| formula | space group | case | method | remark | result |
|---|---|---|---|---|---|
| 4H-SiC | P63mc | silicon-site beryllium (BeSi), 4H polytype, charge -1, Cs symmetry, local vibrational mode: the highest of 3, in a phonon gap | HSE06 at r²SCAN's lattice | its lab check passed, but had no case like this | harm. freq. 728 1/cm |
| H:Si0.5Ge0.5(100)-(2×1) with both atoms of every dimer singly H-terminated | - | Cl atom (in Cl3Ti; bonded to Ti; one of 3 alike) of the adsorbed product of the step Si-H* + TiCl4 → Si-TiCl3* + HCl, coverage 0.82 per nm² | r²SCAN on r²SCAN+rVV10 geometries | one random arrangement of the alloy; the product may have lower forms; less sure, as electrons probably drifted into a level that the hole pulls down | Bader charge of Cl with the core hole (hole charge included) 0.09 e; gain in QTAIM electron population of the adsorbate due to the core hole (exaggerates the charge transfer) 0.40 |